Calculated properties

With r²SCAN+rVV10//rev-vdW-DF2, we obtain for the reaction MoF6* + Si* → MoF5* + SiF* on Mo(110) (remark: this method puts whole depositions too far uphill; an adsorbed state has a lower form, perhaps behind a barrier) a reaction energy (each species adsorbed separately) of -2.09 eV.